Relaxed structures from a DFT study of a Ga vacancy near the interface of pseudomorphic Al0.5Ga0.5N on GaN(0001)

They can include metastable forms and reference structures, such as a clean host or a free molecule. Learned potentials proposed many of the starting structures, and made any amorphous part.

A periodic cell (Al40Ga119N160, charge +3), relaxed in r2SCAN:
319
Lattice="12.7344 0 0 0 11.0283 0 0 0 25.6158" pbc="T T T"
N 1.557 4.603 0.634
N 6.378 1.838 0.701
N 9.552 1.851 0.664
N 12.726 1.855 0.705
N 7.955 4.609 0.66
N 11.158 4.606 0.707
N 0.021 7.355 0.67
N 3.176 7.376 0.699
N 6.372 7.352 0.661
N 9.556 7.351 0.712
N 1.599 10.147 0.707
N 4.765 10.134 0.673
N 7.975 10.107 0.704
N 11.148 10.113 0.67
N 3.152 2.159 0.79
N 3.321 3.295 1.145
Ga 11.127 0.913 1.339
Ga 9.614 3.677 1.342
Ga 1.597 6.379 1.341
Ga 11.166 6.441 1.343
Ga 6.401 9.217 1.343
Ga 9.579 9.183 1.349
Ga 12.72 9.17 1.339
Ga 4.939 0.837 1.44
Ga 1.423 0.868 1.432
Ga 8.034 0.884 1.355
Ga 0.041 3.698 1.351
Ga 7.98 6.443 1.355
Ga 3.157 9.239 1.366
Ga 6.682 3.517 1.476
Ga 4.771 6.788 1.464
N 1.59 0.908 3.315
N 4.78 0.902 3.314
N 7.959 0.918 3.292
N 11.142 0.917 3.286
N 3.182 3.622 3.295
N 6.38 3.67 3.307
N 9.546 3.675 3.286
N 12.732 3.67 3.292
N 1.596 6.42 3.285
N 4.782 6.426 3.295
N 7.963 6.431 3.292
N 11.148 6.432 3.29
N 0.004 9.185 3.286
N 3.188 9.181 3.299
N 6.366 9.18 3.285
N 9.556 9.191 3.293
Ga 1.608 4.569 3.904
Ga 4.737 4.559 3.904
Ga 11.153 4.598 3.943
Ga 0.004 7.342 3.942
Ga 9.569 7.355 3.946
Ga 11.149 10.107 3.948
Ga 3.177 1.837 3.96
Ga 6.379 1.814 3.992
Ga 9.56 1.839 3.954
Ga 12.718 1.851 3.962
Ga 7.991 4.615 3.979
Ga 3.15 7.342 3.968
Ga 6.399 7.349 3.975
Ga 1.585 10.087 3.967
Ga 4.775 10.078 3.976
Ga 7.971 10.101 3.953
N 0.002 1.833 5.894
N 3.187 1.821 5.896
N 6.369 1.833 5.905
N 9.552 1.835 5.891
N 1.598 4.587 5.869
N 4.779 4.59 5.856
N 7.963 4.593 5.9
N 11.144 4.591 5.885
N 0.005 7.347 5.885
N 3.188 7.346 5.892
N 6.371 7.348 5.897
N 9.553 7.349 5.887
N 1.595 10.101 5.897
N 4.779 10.101 5.901
N 7.96 10.106 5.889
N 11.146 10.106 5.889
Ga 1.59 0.912 6.548
Ga 11.145 0.913 6.544
Ga 0.007 3.676 6.535
Ga 3.184 3.671 6.527
Ga 6.364 3.679 6.544
Ga 9.561 3.671 6.547
Ga 1.59 6.418 6.534
Ga 4.777 6.421 6.538
Ga 11.147 6.429 6.539
Ga -0.001 9.181 6.543
Ga 9.556 9.187 6.542
Ga 4.773 0.911 6.556
Ga 7.968 0.913 6.553
Ga 7.969 6.433 6.551
Ga 3.184 9.183 6.554
Ga 6.374 9.187 6.553
N 1.593 0.916 8.489
N 4.778 0.915 8.491
N 7.961 0.917 8.491
N 11.144 0.918 8.485
N 0.003 3.675 8.481
N 3.188 3.674 8.474
N 6.367 3.676 8.484
N 9.553 3.674 8.486
N 1.595 6.429 8.478
N 4.778 6.428 8.481
N 7.961 6.432 8.488
N 11.144 6.432 8.484
N 0.002 9.188 8.484
N 3.186 9.187 8.492
N 6.37 9.188 8.49
N 9.552 9.189 8.486
Ga 0 1.838 9.13
Ga 3.185 1.839 9.129
Ga 6.368 1.837 9.134
Ga 9.555 1.838 9.132
Ga 1.597 4.593 9.124
Ga 4.774 4.591 9.132
Ga 7.962 4.594 9.13
Ga 11.146 4.594 9.13
Ga 0.004 7.35 9.126
Ga 3.184 7.346 9.13
Ga 6.369 7.349 9.131
Ga 9.554 7.351 9.132
Ga 1.591 10.106 9.134
Ga 4.779 10.107 9.136
Ga 7.962 10.106 9.136
Ga 11.146 10.108 9.129
N 0 1.838 11.081
N 3.188 1.842 11.076
N 6.366 1.839 11.083
N 9.554 1.841 11.078
N 1.597 4.597 11.073
N 4.774 4.595 11.082
N 7.962 4.597 11.077
N 11.142 4.595 11.08
N 0.005 7.354 11.074
N 3.184 7.351 11.081
N 6.37 7.354 11.078
N 9.55 7.352 11.081
N 1.592 10.109 11.083
N 4.779 10.112 11.081
N 7.958 10.109 11.084
N 11.146 10.112 11.075
Ga 1.595 0.922 11.711
Ga 4.774 0.921 11.724
Ga 7.962 0.922 11.713
Ga 11.143 0.919 11.721
Ga 0.004 3.679 11.71
Ga 3.183 3.677 11.724
Ga 6.37 3.679 11.714
Ga 9.551 3.677 11.722
Ga 1.592 6.432 11.721
Ga 4.778 6.434 11.714
Ga 7.959 6.433 11.723
Ga 11.146 6.436 11.709
Ga 0 9.19 11.72
Ga 3.186 9.191 11.713
Ga 6.367 9.19 11.725
Ga 9.555 9.193 11.712
N 1.626 0.943 13.664
N 4.746 0.907 13.69
N 7.991 0.943 13.665
N 11.113 0.906 13.685
N 0.034 3.7 13.663
N 3.155 3.663 13.69
N 6.399 3.7 13.667
N 9.52 3.663 13.686
N 1.563 6.42 13.687
N 7.929 6.42 13.688
N 4.809 6.455 13.667
N 11.176 6.457 13.66
N 3.217 9.212 13.665
N 6.338 9.176 13.689
N 9.584 9.214 13.662
N 12.705 9.177 13.684
Ga 0.002 1.843 14.272
Al 3.185 1.844 14.266
Ga 6.37 1.844 14.277
Al 9.553 1.843 14.262
Al 1.594 4.6 14.264
Ga 4.778 4.601 14.279
Al 7.961 4.6 14.265
Ga 11.145 4.602 14.271
Al 0.001 7.358 14.26
Ga 3.187 7.358 14.276
Al 6.369 7.357 14.266
Ga 9.554 7.358 14.272
Ga 1.594 10.115 14.273
Al 4.777 10.114 14.263
Ga 7.962 10.115 14.274
Al 11.145 10.115 14.261
N 3.152 1.829 16.169
N 9.52 1.826 16.161
N 0.03 1.862 16.235
N 6.398 1.864 16.245
N 1.562 4.583 16.167
N 4.806 4.62 16.25
N 7.926 4.583 16.167
N 11.173 4.621 16.233
N 6.335 7.341 16.168
N 12.702 7.342 16.159
N 3.216 7.378 16.242
N 9.582 7.377 16.235
N 1.622 10.135 16.237
N 4.744 10.099 16.164
N 7.99 10.134 16.238
N 11.111 10.098 16.16
Al 1.594 0.928 16.789
Ga 4.769 0.921 16.792
Al 7.968 0.928 16.789
Ga 11.136 0.921 16.791
Al 0.002 3.685 16.785
Ga 3.177 3.68 16.796
Al 6.374 3.687 16.796
Ga 9.547 3.678 16.79
Ga 1.583 6.441 16.786
Al 4.781 6.445 16.795
Ga 7.956 6.438 16.791
Al 11.148 6.444 16.787
Al 3.188 9.204 16.789
Ga 6.362 9.196 16.791
Al 9.557 9.2 16.789
Ga 12.727 9.194 16.791
N 1.625 0.949 18.694
N 7.998 0.948 18.693
N 0.031 3.705 18.686
N 6.402 3.707 18.712
N 4.812 6.464 18.71
N 11.178 6.464 18.688
N 3.219 9.226 18.694
N 9.588 9.221 18.692
N 4.744 0.909 18.768
N 11.111 0.91 18.761
N 3.155 3.67 18.786
N 9.521 3.667 18.759
N 1.558 6.431 18.756
N 7.931 6.427 18.762
N 6.337 9.186 18.764
N 12.703 9.184 18.761
Al 3.177 1.836 19.307
Ga 6.38 1.841 19.301
Al 9.552 1.847 19.314
Ga 0.003 1.853 19.309
Al 1.573 4.612 19.295
Ga 4.787 4.613 19.306
Al 7.969 4.609 19.308
Ga 11.149 4.612 19.309
Ga 3.18 7.375 19.301
Al 6.376 7.368 19.308
Ga 9.564 7.368 19.312
Al 12.727 7.364 19.312
Ga 1.594 10.123 19.311
Al 4.774 10.115 19.314
Ga 7.972 10.122 19.312
Al 11.14 10.118 19.315
N 3.145 1.818 21.227
N 9.518 1.831 21.219
N 1.535 4.6 21.198
N 7.939 4.592 21.214
N 12.697 7.347 21.214
N 6.346 7.357 21.215
N 4.742 10.103 21.227
N 11.109 10.101 21.218
N 0.029 1.869 21.287
N 6.404 1.855 21.289
N 11.173 4.629 21.283
N 3.206 7.397 21.281
N 9.586 7.382 21.288
N 1.619 10.141 21.293
N 7.996 10.138 21.291
N 4.811 4.632 21.359
Ga 3.12 3.68 21.744
Al 1.575 0.925 21.831
Ga 4.777 0.92 21.818
Al 7.978 0.925 21.839
Ga 11.134 0.922 21.838
Al 6.419 3.669 21.791
Ga 9.558 3.683 21.839
Al 12.725 3.691 21.836
Ga 7.964 6.446 21.836
Al 11.149 6.448 21.844
Ga 1.573 6.451 21.832
Al 4.78 6.507 21.789
Al 3.18 9.215 21.842
Ga 6.37 9.208 21.839
Al 9.562 9.201 21.843
Ga 12.72 9.194 21.841
N 0.038 3.707 23.734
N 6.418 3.698 23.741
N 4.809 6.495 23.736
N 11.185 6.466 23.748
N 9.591 9.22 23.749
N 4.733 0.93 23.84
N 11.11 0.909 23.812
N 1.63 0.965 23.764
N 7.995 0.951 23.75
N 3.134 3.685 23.767
N 9.517 3.67 23.813
N 1.564 6.431 23.8
N 7.924 6.426 23.814
N 3.22 9.232 23.753
N 6.329 9.189 23.82
N 12.706 9.185 23.815
Ga 4.771 4.616 23.861
Al 3.175 1.882 24.204
Ga 6.386 1.841 24.348
Al 9.557 1.851 24.371
Ga 12.723 1.866 24.362
Al 1.573 4.619 24.389
Al 7.974 4.616 24.364
Ga 11.157 4.614 24.369
Al 0.001 7.362 24.384
Ga 3.166 7.377 24.353
Al 6.38 7.37 24.363
Ga 9.568 7.366 24.37
Ga 1.589 10.124 24.36
Al 4.769 10.12 24.374
Ga 7.977 10.117 24.357
Al 11.144 10.118 24.381

A periodic cell (Al40Ga119N160, charge +3), relaxed in r2SCAN:
319
Lattice="12.7344 0 0 0 11.0283 0 0 0 25.6158" pbc="T T T"
N 6.358 1.847 0.702
N 9.542 1.837 0.674
N 12.692 1.815 0.724
N 7.984 4.617 0.66
N 11.209 4.593 0.723
N 0.064 7.293 0.691
N 9.574 7.34 0.718
N 3.187 7.367 0.707
N 6.385 7.378 0.662
N 7.973 10.108 0.708
N 11.15 10.077 0.677
N 1.595 10.155 0.724
N 4.742 10.193 0.689
N 3.08 2.136 0.825
N 1.808 4.361 0.828
Ga 11.117 0.879 1.344
Ga 9.626 3.663 1.339
Ga 0.009 9.167 1.341
Ga 6.365 9.274 1.34
Ga 7.994 0.89 1.352
Ga 1.531 0.957 1.387
Ga 4.738 1.015 1.372
Ga 6.685 3.524 1.44
Ga 0.017 3.611 1.388
N 3.058 3.605 1.379
Ga 1.65 6.375 1.375
Ga 11.174 6.43 1.359
Ga 7.983 6.452 1.351
Ga 4.795 6.789 1.444
Ga 9.569 9.176 1.352
Ga 3.161 9.261 1.361
N 3.078 3.615 2.964
N 1.544 0.891 3.311
N 4.747 0.921 3.293
N 7.934 0.914 3.291
N 11.109 0.898 3.293
N 12.689 3.646 3.312
N 6.35 3.669 3.272
N 9.522 3.667 3.283
N 1.585 6.41 3.296
N 4.762 6.426 3.275
N 7.946 6.43 3.288
N 11.132 6.42 3.3
N 3.17 9.179 3.296
N 6.343 9.184 3.282
N 9.534 9.181 3.296
N 12.718 9.167 3.288
Ga 4.712 4.559 3.811
Ga 3.131 1.804 3.888
Ga 1.537 4.569 3.888
Ga 9.549 7.35 3.948
Ga 12.715 7.339 3.948
Ga 4.756 10.1 3.95
Ga 7.95 10.098 3.947
Ga 11.127 10.092 3.949
Ga 6.345 1.804 3.962
Ga 9.532 1.827 3.951
Ga 12.688 1.811 3.965
Ga 7.962 4.612 3.964
Ga 11.113 4.589 3.954
Ga 3.144 7.352 3.964
Ga 6.384 7.355 3.964
Ga 1.561 10.085 3.954
N 3.16 1.845 5.831
N 1.585 4.572 5.832
N 4.73 4.57 5.772
N 6.348 1.83 5.883
N 9.53 1.829 5.889
N 12.709 1.823 5.896
N 7.936 4.588 5.886
N 11.121 4.585 5.891
N 3.169 7.342 5.884
N 6.348 7.341 5.886
N 9.535 7.342 5.888
N 12.722 7.338 5.886
N 1.578 10.096 5.89
N 4.757 10.104 5.884
N 7.94 10.1 5.886
N 11.128 10.095 5.89
Ga 1.573 0.911 6.527
Ga 4.748 0.917 6.523
Ga 7.943 0.908 6.543
Ga 11.12 0.903 6.545
Ga 3.163 3.665 6.516
Ga 6.332 3.672 6.509
Ga 9.533 3.663 6.545
Ga 12.717 3.663 6.527
Ga 1.575 6.412 6.523
Ga 4.755 6.407 6.509
Ga 7.947 6.428 6.545
Ga 11.127 6.424 6.542
Ga 3.168 9.183 6.544
Ga 6.349 9.186 6.542
Ga 9.535 9.181 6.542
Ga 12.719 9.177 6.543
N 1.583 0.913 8.472
N 4.756 0.915 8.464
N 7.942 0.912 8.484
N 11.127 0.911 8.485
N 3.172 3.669 8.456
N 6.344 3.674 8.456
N 9.535 3.668 8.483
N 12.724 3.671 8.472
N 1.58 6.419 8.466
N 4.762 6.414 8.455
N 7.946 6.426 8.481
N 11.129 6.426 8.485
N 3.172 9.18 8.483
N 6.352 9.182 8.48
N 9.536 9.183 8.486
N 12.723 9.181 8.483
Ga 3.171 1.834 9.121
Ga 6.348 1.834 9.118
Ga 9.537 1.831 9.13
Ga 12.722 1.831 9.123
Ga 1.582 4.586 9.121
Ga 4.759 4.585 9.124
Ga 7.942 4.588 9.121
Ga 11.13 4.587 9.127
Ga 3.172 7.338 9.118
Ga 6.351 7.342 9.12
Ga 9.538 7.345 9.133
Ga 12.726 7.343 9.124
Ga 1.579 10.102 9.127
Ga 4.763 10.105 9.124
Ga 7.944 10.101 9.132
Ga 11.131 10.101 9.13
N 3.178 1.837 11.068
N 6.354 1.835 11.071
N 9.544 1.834 11.076
N 12.725 1.832 11.074
N 1.588 4.59 11.068
N 4.764 4.589 11.073
N 7.949 4.59 11.069
N 11.133 4.588 11.078
N 3.175 7.344 11.07
N 6.358 7.347 11.069
N 9.54 7.345 11.082
N 12.732 7.347 11.072
N 1.583 10.104 11.077
N 4.769 10.108 11.071
N 7.947 10.103 11.081
N 11.137 10.104 11.076
Ga 1.586 0.916 11.71
Ga 4.765 0.916 11.721
Ga 7.95 0.917 11.711
Ga 11.134 0.913 11.721
Ga 3.174 3.671 11.723
Ga 6.359 3.673 11.712
Ga 9.54 3.671 11.721
Ga 12.729 3.672 11.71
Ga 1.585 6.426 11.721
Ga 4.768 6.428 11.712
Ga 7.947 6.427 11.721
Ga 11.138 6.429 11.711
Ga 3.178 9.185 11.708
Ga 6.356 9.184 11.721
Ga 9.544 9.187 11.714
Ga 12.726 9.184 11.721
N 1.622 0.936 13.663
N 4.742 0.901 13.687
N 7.986 0.937 13.664
N 11.11 0.9 13.686
N 0.031 3.693 13.663
N 3.151 3.657 13.689
N 6.395 3.694 13.665
N 9.517 3.658 13.687
N 1.56 6.413 13.687
N 4.804 6.449 13.665
N 7.924 6.413 13.688
N 11.173 6.45 13.663
N 3.213 9.205 13.661
N 6.333 9.169 13.687
N 9.58 9.207 13.665
N 12.702 9.171 13.686
Ga -0.001 1.837 14.277
Al 3.182 1.838 14.269
Ga 6.366 1.838 14.28
Al 9.55 1.837 14.266
Al 1.591 4.594 14.269
Ga 4.775 4.595 14.283
Al 7.957 4.594 14.269
Ga 11.143 4.595 14.277
Al -0.001 7.352 14.266
Ga 3.184 7.352 14.281
Al 6.365 7.351 14.269
Ga 9.551 7.351 14.277
Ga 1.591 10.108 14.277
Al 4.773 10.108 14.265
Ga 7.958 10.109 14.277
Al 11.142 10.108 14.267
N 3.152 1.823 16.172
N 9.522 1.82 16.167
N 0.032 1.856 16.241
N 6.399 1.858 16.247
N 1.564 4.577 16.172
N 7.928 4.576 16.172
N 11.176 4.614 16.241
N 6.335 7.335 16.172
N 12.705 7.335 16.166
N 3.217 7.372 16.248
N 9.585 7.37 16.242
N 1.624 10.128 16.242
N 4.743 10.092 16.166
N 7.991 10.128 16.242
N 11.114 10.091 16.167
N 4.808 4.615 16.253
Al 1.595 0.922 16.798
Ga 4.77 0.915 16.798
Al 7.968 0.923 16.797
Ga 11.14 0.915 16.803
Al 0.006 3.678 16.798
Ga 3.179 3.674 16.805
Al 6.376 3.68 16.804
Ga 9.551 3.672 16.799
Ga 1.585 6.432 16.799
Al 4.782 6.439 16.805
Ga 7.957 6.432 16.799
Al 11.152 6.436 16.799
Al 3.189 9.197 16.801
Ga 6.362 9.191 16.799
Al 9.559 9.194 16.797
Ga 12.73 9.187 16.803
N 1.63 0.943 18.702
N 8.003 0.944 18.702
N 0.043 3.697 18.701
N 6.409 3.701 18.72
N 4.816 6.458 18.721
N 11.189 6.455 18.705
N 3.223 9.218 18.708
N 9.595 9.214 18.7
N 4.749 0.903 18.771
N 11.121 0.904 18.775
N 3.162 3.663 18.791
N 9.532 3.661 18.771
N 1.566 6.419 18.772
N 7.937 6.421 18.77
N 6.34 9.181 18.772
N 12.711 9.174 18.776
Ga 0.014 1.846 19.334
Al 3.184 1.83 19.318
Ga 6.381 1.833 19.317
Al 9.558 1.84 19.326
Al 1.586 4.601 19.318
Ga 4.793 4.606 19.321
Al 7.977 4.602 19.318
Ga 11.163 4.602 19.329
Al 0.005 7.354 19.333
Ga 3.185 7.368 19.321
Al 6.381 7.364 19.318
Ga 9.572 7.362 19.322
Ga 1.6 10.121 19.333
Al 4.777 10.114 19.33
Ga 7.977 10.116 19.322
Al 11.149 10.11 19.328
N 3.153 1.814 21.227
N 9.528 1.823 21.231
N 1.558 4.584 21.227
N 7.955 4.586 21.224
N 12.72 7.332 21.242
N 6.355 7.355 21.225
N 4.746 10.106 21.242
N 11.122 10.09 21.232
N 6.406 1.848 21.303
N 0.045 1.865 21.319
N 11.197 4.616 21.311
N 3.211 7.386 21.307
N 9.601 7.374 21.299
N 1.628 10.142 21.315
N 8.005 10.132 21.299
N 4.824 4.625 21.37
Al 7.982 0.92 21.849
Ga 3.147 3.655 21.784
Al 6.432 3.662 21.801
Ga 9.573 3.673 21.85
Ga 7.974 6.443 21.842
Al 4.793 6.497 21.803
Al 1.603 0.929 21.878
Ga 4.765 0.926 21.864
Ga 11.146 0.913 21.853
Al 0.019 3.683 21.877
Ga 1.591 6.425 21.868
Al 11.163 6.44 21.86
Ga 0.002 9.188 21.861
Al 3.189 9.212 21.859
Ga 6.372 9.211 21.85
Al 9.57 9.195 21.852
N 6.447 3.696 23.747
N 4.828 6.494 23.75
N 8.002 0.949 23.757
N 11.118 0.895 23.825
N 1.658 0.974 23.801
N 0.089 3.705 23.8
N 3.183 3.675 23.801
N 9.544 3.663 23.827
N 7.937 6.427 23.82
N 11.201 6.456 23.766
N 3.227 9.225 23.768
N 6.33 9.197 23.83
N 9.597 9.212 23.757
N 12.722 9.163 23.837
N 4.721 0.944 23.867
Ga 4.808 4.615 23.892
N 1.589 6.377 23.87
Ga 0 1.837 24.39
Ga 6.385 1.834 24.357
Al 9.563 1.839 24.383
Al 3.18 1.91 24.434
Al 1.657 4.56 24.436
Al 7.997 4.615 24.366
Ga 11.181 4.605 24.379
Al 0.022 7.339 24.402
Ga 3.187 7.376 24.362
Al 6.395 7.38 24.366
Ga 9.581 7.361 24.376
Ga 1.601 10.13 24.382
Al 4.768 10.138 24.394
Ga 7.981 10.117 24.364
Al 11.153 10.101 24.39

A periodic cell (Al40Ga119N160, charge +3), relaxed in r2SCAN:
319
Lattice="12.7344 0 0 0 11.0283 0 0 0 25.6158" pbc="T T T"
N 0.001 1.841 0.713
N 6.37 1.838 0.714
N 9.548 1.827 0.674
N 3.183 2.195 0.663
N 1.895 4.427 0.663
N 4.463 4.422 0.712
N 7.892 4.583 0.683
N 11.203 4.585 0.725
N 0.052 7.31 0.683
N 6.305 7.304 0.683
N 9.551 7.334 0.721
N 3.183 7.376 0.716
N 7.948 10.092 0.719
N 11.151 10.093 0.675
N 1.624 10.186 0.724
N 4.741 10.181 0.681
N 3.177 3.679 1.198
Ga 7.964 0.908 1.33
Ga 11.137 0.905 1.317
Ga 1.612 1.015 1.316
Ga 4.756 1.006 1.304
Ga 6.293 3.647 1.316
Ga 0.078 3.651 1.314
Ga 9.545 3.663 1.298
Ga 1.654 6.384 1.304
Ga 4.704 6.384 1.317
Ga 7.938 6.427 1.315
Ga 11.159 6.433 1.326
Ga 0.022 9.195 1.299
Ga 3.187 9.22 1.332
Ga 6.333 9.19 1.299
Ga 9.555 9.181 1.329
N 1.594 0.944 3.277
N 4.773 0.94 3.27
N 7.953 0.923 3.289
N 11.148 0.922 3.282
N 0.02 3.667 3.275
N 6.351 3.668 3.276
N 9.548 3.664 3.264
N 1.608 6.427 3.27
N 4.758 6.429 3.278
N 7.952 6.43 3.281
N 11.148 6.432 3.288
N -0.001 9.197 3.266
N 3.185 9.192 3.295
N 6.363 9.196 3.266
N 9.552 9.191 3.287
Ga 6.382 1.83 3.949
Ga 9.551 1.828 3.929
Ga 12.717 1.83 3.949
Ga 8 4.602 3.922
Ga 11.102 4.601 3.918
Ga 6.398 7.387 3.924
Ga 9.55 7.359 3.925
Ga 12.704 7.387 3.924
Ga 1.574 10.078 3.926
Ga 4.792 10.077 3.93
Ga 7.967 10.112 3.924
Ga 11.134 10.114 3.927
Ga 3.182 7.366 3.951
Ga 3.185 1.527 4.055
Ga 1.317 4.758 4.052
Ga 5.053 4.758 4.054
N 3.184 1.843 5.899
N 6.368 1.839 5.886
N 9.55 1.839 5.876
N 12.732 1.839 5.885
N 1.593 4.598 5.896
N 4.774 4.598 5.898
N 7.954 4.593 5.868
N 11.147 4.592 5.866
N 9.55 7.348 5.874
N 0.007 7.352 5.87
N 3.183 7.36 5.887
N 6.36 7.352 5.87
N 1.591 10.12 5.872
N 4.775 10.12 5.874
N 7.957 10.107 5.873
N 11.143 10.107 5.875
Ga 7.97 0.91 6.535
Ga 11.13 0.911 6.535
Ga 3.183 3.68 6.547
Ga 9.55 3.672 6.532
Ga 7.961 6.435 6.53
Ga 11.139 6.435 6.53
Ga 3.182 9.207 6.54
Ga 6.374 9.194 6.534
Ga 9.55 9.187 6.529
Ga 12.727 9.194 6.534
Ga 1.558 0.91 6.566
Ga 4.808 0.91 6.566
Ga 6.396 3.658 6.565
Ga 12.704 3.658 6.563
Ga 1.593 6.47 6.564
Ga 4.772 6.471 6.566
N 1.59 0.921 8.489
N 4.774 0.922 8.488
N 7.957 0.92 8.477
N 11.142 0.92 8.475
N -0.001 3.677 8.487
N 3.183 3.678 8.469
N 6.366 3.677 8.488
N 9.55 3.679 8.471
N 1.591 6.435 8.486
N 4.773 6.435 8.489
N 7.956 6.434 8.47
N 11.143 6.433 8.472
N 0.001 9.191 8.473
N 3.182 9.194 8.479
N 6.364 9.191 8.473
N 9.549 9.191 8.473
Ga 3.184 1.84 9.14
Ga 6.372 1.835 9.144
Ga 9.551 1.84 9.129
Ga 12.725 1.836 9.143
Ga 1.59 4.598 9.139
Ga 4.775 4.596 9.141
Ga 7.965 4.601 9.133
Ga 11.135 4.6 9.136
Ga 3.181 7.359 9.144
Ga 6.374 7.357 9.134
Ga 9.549 7.354 9.126
Ga 12.727 7.357 9.134
Ga 1.587 10.105 9.139
Ga 4.777 10.106 9.137
Ga 7.959 10.108 9.13
Ga 11.14 10.11 9.127
N 3.184 1.842 11.074
N 6.364 1.838 11.082
N 9.552 1.841 11.07
N 12.73 1.838 11.082
N 1.594 4.597 11.073
N 4.771 4.595 11.079
N 7.96 4.598 11.072
N 11.138 4.595 11.077
N 0 7.355 11.072
N 3.18 7.353 11.082
N 6.369 7.355 11.072
N 9.547 7.351 11.072
N 1.588 10.109 11.079
N 4.776 10.112 11.074
N 7.955 10.109 11.075
N 11.143 10.111 11.069
Ga 1.591 0.921 11.721
Ga 4.773 0.919 11.732
Ga 7.962 0.919 11.719
Ga 11.137 0.917 11.729
Ga 3.18 3.677 11.735
Ga 6.369 3.679 11.72
Ga 9.547 3.675 11.729
Ga 12.732 3.679 11.72
Ga 1.587 6.434 11.731
Ga 4.777 6.436 11.721
Ga 7.958 6.434 11.729
Ga 11.14 6.436 11.718
Ga 3.183 9.194 11.722
Ga 6.366 9.191 11.73
Ga 9.551 9.191 11.716
Ga 12.729 9.191 11.73
N 1.622 0.939 13.664
N 4.743 0.902 13.687
N 7.99 0.938 13.662
N 11.109 0.902 13.685
N 0.03 3.696 13.663
N 3.151 3.66 13.688
N 6.398 3.696 13.663
N 9.518 3.659 13.685
N 1.559 6.417 13.686
N 7.927 6.417 13.685
N 4.806 6.453 13.663
N 11.172 6.453 13.662
N 3.214 9.21 13.664
N 6.335 9.174 13.686
N 9.581 9.21 13.661
N 12.701 9.174 13.686
Al 3.182 1.839 14.275
Ga 6.369 1.84 14.285
Al 9.55 1.839 14.274
Ga 12.733 1.84 14.285
Al 1.59 4.597 14.274
Ga 4.777 4.598 14.287
Al 7.959 4.597 14.273
Ga 11.141 4.598 14.286
Ga 3.184 7.355 14.286
Al 6.368 7.354 14.273
Ga 9.551 7.355 14.287
Al 12.732 7.354 14.273
Ga 1.591 10.111 14.287
Al 4.775 10.11 14.274
Ga 7.96 10.111 14.287
Al 11.14 10.11 14.274
N 3.149 1.819 16.168
N 9.517 1.821 16.168
N 0.026 1.856 16.24
N 6.397 1.856 16.24
N 1.556 4.578 16.167
N 4.805 4.614 16.242
N 7.926 4.578 16.166
N 11.169 4.614 16.241
N 6.335 7.335 16.166
N 12.698 7.335 16.166
N 3.212 7.372 16.241
N 9.579 7.371 16.243
N 1.619 10.126 16.241
N 4.742 10.09 16.167
N 7.988 10.128 16.243
N 11.108 10.091 16.168
Al 1.592 0.922 16.801
Ga 4.769 0.914 16.805
Al 7.963 0.922 16.806
Ga 11.132 0.915 16.81
Al 0 3.679 16.801
Ga 3.174 3.673 16.805
Al 6.373 3.679 16.802
Ga 9.541 3.673 16.81
Ga 1.582 6.433 16.805
Al 4.779 6.44 16.802
Ga 7.95 6.43 16.81
Al 11.145 6.437 16.806
Al 3.186 9.195 16.805
Ga 6.359 9.187 16.809
Al 9.554 9.194 16.807
Ga 12.724 9.187 16.809
N 1.621 0.938 18.697
N 7.993 0.94 18.705
N 0.029 3.696 18.698
N 6.405 3.696 18.698
N 4.809 6.46 18.698
N 11.176 6.454 18.705
N 3.217 9.213 18.704
N 9.584 9.211 18.705
N 4.745 0.9 18.767
N 11.109 0.901 18.775
N 3.15 3.659 18.77
N 9.518 3.659 18.774
N 1.558 6.42 18.768
N 7.925 6.416 18.774
N 6.334 9.173 18.773
N 12.7 9.173 18.773
Ga 0.005 1.844 19.329
Al 3.178 1.83 19.313
Ga 6.374 1.843 19.328
Al 9.545 1.838 19.334
Al 1.579 4.598 19.314
Ga 4.788 4.605 19.311
Al 7.955 4.594 19.333
Ga 11.147 4.6 19.332
Ga 3.189 7.358 19.327
Al 6.362 7.353 19.333
Ga 9.556 7.357 19.332
Al 12.728 7.352 19.332
Ga 1.596 10.115 19.33
Al 4.771 10.108 19.331
Ga 7.965 10.114 19.333
Al 11.137 10.107 19.334
N 3.146 1.809 21.21
N 9.514 1.82 21.236
N 1.545 4.581 21.211
N 7.923 4.575 21.237
N 6.329 7.334 21.236
N 12.7 7.333 21.236
N 4.739 10.092 21.235
N 11.108 10.088 21.235
N 0.031 1.859 21.306
N 6.395 1.858 21.305
N 4.814 4.62 21.28
N 11.172 4.613 21.308
N 3.212 7.371 21.305
N 9.58 7.37 21.305
N 1.621 10.13 21.306
N 7.987 10.126 21.306
Al 1.596 0.924 21.85
Ga 4.763 0.917 21.843
Ga 3.176 3.674 21.765
Al 6.368 3.682 21.849
Ga 1.582 6.427 21.844
Al 4.778 6.435 21.848
Al 7.962 0.92 21.855
Ga 11.132 0.913 21.85
Al 0.004 3.681 21.852
Ga 9.541 3.673 21.858
Ga 7.949 6.431 21.854
Al 11.145 6.437 21.858
Al 3.185 9.196 21.853
Ga 6.356 9.186 21.858
Al 9.553 9.192 21.857
Ga 12.726 9.186 21.857
N 3.151 3.661 23.708
N 4.725 0.919 23.835
N 7.99 0.938 23.762
N 11.111 0.898 23.825
N 1.641 0.958 23.77
N 0.054 3.703 23.773
N 6.382 3.702 23.77
N 9.514 3.662 23.84
N 1.566 6.395 23.836
N 4.8 6.437 23.768
N 7.917 6.415 23.83
N 11.182 6.456 23.766
N 3.218 9.215 23.762
N 6.318 9.169 23.84
N 9.586 9.209 23.763
N 12.712 9.168 23.838
Al 3.182 1.906 24.319
Al 1.647 4.565 24.319
Ga 4.726 4.57 24.315
Ga 0 1.84 24.358
Ga 6.373 1.84 24.358
Al 9.548 1.833 24.38
Al 7.941 4.597 24.381
Ga 11.155 4.601 24.367
Al 0.008 7.341 24.381
Al 6.351 7.341 24.381
Ga 3.186 7.363 24.357
Ga 9.553 7.353 24.369
Ga 1.603 10.127 24.366
Al 4.762 10.125 24.379
Ga 7.961 10.106 24.369
Al 11.142 10.103 24.381
